DFT results

Q: What does DFT (PBEsol) give for InScSeTe in Pc (2:2 superlattice)?
A: The avg. distance from Te to its 3 NNs is 2.939 Å and the avg. distance from Se to its 3 NNs is 2.671 Å.